Calculated properties

Task: estimate the r²SCAN result for AlInO3 [#160] (+1.2% equibiaxial strain in (0001)) (remark: doubtful).
Answer: harmonic average of the effective mass of holes over crystal directions 1.643 m0